Q: What does DFT (PBE) give for MnCoPt3Pd3 [P-4m2] (-2.4% uniaxial strain along [001])?
A: The net magnetic moment μ is 0.96 μB per atom.

Q: What does DFT (PBE) give for Ni₂Pd₂Pt₃ [R3m, rhombohedral] (on the lattice of Co3Pd2Ni2)?
A: The net magnetic moment μ is 0.33 μB per atom.